DFT results

| crystal | space group | system | method | bulk modulus B0 [GPa] | observed |
|---|---|---|---|---|---|
| wurtzite cadmium sulfide | - | - | LAK | 58 | bulk modulus = 59 GPa (hexagonal, 293 K, polycrystal average from single-crystal data) |
| SnGaYMgN4 | Pm | at the lattice parameters of MgInGaSnN4 | DFT-PBEsol | 154 | - |
| Al3PAs2 | I-4m2 | at the lattice parameters of Ga3PAs2 | DFT-PBE | 71 | - |
| Co2RhMo | P3m1 | - | SevenNet-0 (machine-learned potential) | 181 | - |
| Cu3Ni | Pm-3m | - | SevenNet-0 (machine-learned potential) | 151 | - |
| AlGa3In2As6 | P3m1 | - | DFT-PBEsol | 62 | - |
| ordered Mo5Ge1.5Si1.5 | Fmm2 | - | MACE-MPA-0 (machine-learned potential) | 240 | - |
| In2GaAlSb4 | P-42m | - | DFT-PBE | 42 | - |
| ordered AlAs0.75P0.25 | P-43m | - | DFT (LDA) | 79 | - |
| ordered Ge0.5Si3Sn0.5C3 | R3m | - | MACE-MPA-0 (machine-learned potential) | 158 | - |
| Pd4NaSb2 | R-3m | - | SevenNet-0 (machine-learned potential) | 62 | - |
| Cs4F2ICl | P4/mnc | - | SevenNet-l3i5 (machine-learned potential) | 11 | - |
| ordered InP0.25As0.75 | P3m1 | - | DFT-PBE | 51 | - |
| ordered In0.5Ga0.5S | P-6m2 | - | PBE+D3(BJ) | 33 | - |
| NiPt2Pd | Pmmm | - | SevenNet-l3i5 (machine-learned potential) | 222 | - |
| Ga3ScCu4O8 | P-3m1 | - | SevenNet-l3i5 (machine-learned potential) | 151 | - |
| ordered HgS0.2Se0.4Te0.4 | Imm2 | - | Stillinger-Weber (force field) | 49 | - |
| Pd3RuGe2Si2 | Pm | - | MACE-MPA-0 (machine-learned potential) | 138 | - |
| ordered Ta0.5Nb0.5C | P-6m2 | - | SevenNet-0 (machine-learned potential) | 239 | - |
| FeScO3 | R32 | on the lattice of FeGaO3 | DFT-PBEsol | 249 | - |
| In3PBi2 | P3m1 | - | DFT-PBEsol | 42 | - |
| NiCoFe4 | Amm2 | - | MACE-MPA-0 (machine-learned potential) | 195 | - |
| wurtzite aluminum arsenide | P6_3mc | at the lattice parameters of GaAs | DFT-PBEsol | 76 | unstrained AlAs (cubic, F-43m): bulk modulus = 78 GPa |
| LiPtSi | F-43m | - | SevenNet-l3i5 (machine-learned potential) | 109 | - |